Simulation summary

compound & functional & remark & activation barrier relative to the adsorbed reactant [eV] \\
\hline
*CH3CNHCH2 → *CH3CNHCH + *H over Ru(10-15) & optB88-vdW//rev-vdW-DF2 & the same calculation in rev-vdW-DF2 missed its lab check & 0.61 \\